Computed values

1. C5 Si3 Ti1 V1 (P3m1), same cell size and shape as TiSi₃TaC₅: DFT-LDA DOS within ~0.2 eV of EF 0.367 states/eV per atom, largest on-site spin moment 0.000 μB
2. MgLaNi2Bi2 (P-3m1): r²SCAN DOS within ~0.2 eV of EF 0.579 states/eV per atom
3. Cu1 Fe2 Sc3 (P4/mmm): r²SCAN DOS within ~0.2 eV of EF 0.513 states/eV per atom
4. As1 Mo1 P1 Ta1 (Imm2): optPBE-vdW DOS within ~0.2 eV of EF 0.406 states/eV per atom, mean Fermi speed 4.521 10⁵ m/s
5. ZrPt3 (I4/mmm), on the lattice of ZrAl3: DFT-LDA DOS within ~0.2 eV of EF 0.483 states/eV per atom, mean Fermi speed 4.550 10⁵ m/s
6. CmPt₂ (Fd-3m), at a pressure of 3 GPa: N12 DOS within ~0.2 eV of EF 0.549 states/eV per atom, spin polarization around the Fermi energy -23.31 %, largest on-site spin moment 6.624 μB
7. Ce1 Si1 (Pnma), +1.6% uniaxial deformation along [010], cell otherwise fixed: GGA-PBEsol DOS within ~0.2 eV of EF 3.309 states/eV per atom, spin polarization around the Fermi energy 49.43 %, largest on-site spin moment 0.472 μB, energy difference ΔE with respect to the unstrained lattice 2.242 meV/atom, uniaxial stress (tension positive) 1.990 GPa
8. C1 N4 Y5 (I4/m), same cell size and shape as Sc₅CN₄: WC DOS within ~0.2 eV of EF 0.302 states/eV per atom
9. β-MoGe₂, uniaxial strain ε = +3% along [100]: vdW-DF-cx DOS within ~0.2 eV of EF 0.256 states/eV per atom, mean Fermi speed 3.806 10⁵ m/s, energy difference ΔE with respect to the unstrained lattice 10.97 meV/atom, uniaxial stress (tension positive) 7.678 GPa
10. SmIr3B (Pm-3m), -0.75% biaxial strain in the (001) plane: GGA-PBEsol DOS within ~0.2 eV of EF 2.010 states/eV per atom, spin polarization around the Fermi energy 74.70 %, largest on-site spin moment 5.129 μB, energy difference ΔE with respect to the unstrained lattice 2.523 meV/atom, mean biaxial stress (tension positive) -3.655 GPa
11. Pt2Ge3 (P63/mmc): r2SCAN-L DOS within ~0.2 eV of EF 0.390 states/eV per atom
12. MgSc2Co (P4/mmm): HSE DOS within ~0.2 eV of EF 0.239 states/eV per atom, spin polarization around the Fermi energy 84.63 %, largest on-site spin moment 1.725 μB
13. Hg1 Se1 Sn2 Te2 (Imm2): r2SCAN+SOC DOS within ~0.2 eV of EF 0.394 states/eV per atom
14. Hf1 Na1 Te4 Ti1 (Cm), same cell size and shape as NaCrHfTe₄: r²SCAN DOS within ~0.2 eV of EF 0.295 states/eV per atom, spin polarization around the Fermi energy 89.25 %, largest on-site spin moment 0.896 μB
15. Al1 Mn2 (I4/mmm), biaxial ε∥ = -1%, (110) plane: HSE DOS within ~0.2 eV of EF 0.733 states/eV per atom, mean Fermi speed 3.349 10⁵ m/s, energy difference ΔE with respect to the unstrained lattice 1.975 meV/atom, mean biaxial stress (tension positive) -3.880 GPa
16. Mn6 Sn1 Zn1 (P-6m2), same cell size and shape as Mn₆ZnGe: BEEF-vdW DOS within ~0.2 eV of EF 1.387 states/eV per atom, spin polarization around the Fermi energy 51.71 %, largest on-site spin moment 1.128 μB
17. rock-salt InP (Fm-3m), -1% biaxial strain in the (001) plane: HSE DOS within ~0.2 eV of EF 0.407 states/eV per atom, mean Fermi speed 8.265 10⁵ m/s, energy difference ΔE with respect to the unstrained lattice 1.636 meV/atom, mean biaxial stress (tension positive) -1.604 GPa
18. Bi2 In3 P1 (P4/mmm): HISS DOS within ~0.2 eV of EF 0.397 states/eV per atom
19. S2 Se2 Sn1 Ti1 (Cm), uniaxial strain ε = -2.4% along [010]: HSE06+D3(BJ) DOS within ~0.2 eV of EF 0.133 states/eV per atom, energy difference ΔE with respect to the unstrained lattice 4.799 meV/atom, uniaxial stress (tension positive) -2.702 GPa
20. Ba2 Rh2 Zn1 (R-3m): vdW-DF-C09 DOS within ~0.2 eV of EF 0.937 states/eV per atom
21. TiInBr6 (R-3): DFT-LDA DOS within ~0.2 eV of EF 0.332 states/eV per atom
22. Ag1 Mn2 Ta3 (P4/mmm), same cell size and shape as Hf₃Mn₂Ag: vdW-DF2 DOS within ~0.2 eV of EF 0.860 states/eV per atom
23. In3As2Sb (P-3m1), -2.4% uniaxial strain along [0001]: MS-B86bl DOS within ~0.2 eV of EF 0.470 states/eV per atom
24. Cu1 Ni2 Sn1 (Fm-3m), at a pressure of 4 GPa: DFT-LDA DOS within ~0.2 eV of EF 0.521 states/eV per atom, mean Fermi speed 6.402 10⁵ m/s